Calculated properties

HF2⁻ cleavage of Si-C in SiF3-CH2F(aq), a cluster model of a low-κ film as made or after plasma, 3 further explicit waters, etchant at 1 mol/L, associative path | ωB97M-V/SMD//B3LYP-D4 (remark: this method missed its lab check; no saddle was found, so a constrained structure stands in for it) | electronic energy of the first transition state (Si–F bond formation with hydrogen transfer) with respect to the isolated reactants: -23.4 kJ mol⁻¹
surface reaction ZrCl4* + AlH2* → AlH2Cl* + ZrCl3* on Al-terminated D0_23-ZrAl3(110) | RPBE//rev-vdW-DF2 (remark: this method puts whole depositions too far uphill) | reaction energy for separately adsorbed reactants and products: 0.15 eV